titanium carbide (TiC) (space group Fm-3m), In impurity, Δμ_i ≤ 0 and vacancy E_f ≥ 0 as the only bounds on the rich limits, no limits from other compounds; optB86b-vdW on r²SCAN geometries (remark: the same calculation in r2SCAN missed its lab check); equilibrium activation energy of diffusion by C vacancies, from its most stable site (Ti-rich): 2.98 eV; equilibrium activation energy of diffusion by C vacancies, from its most stable site (C-rich): 4.81 eV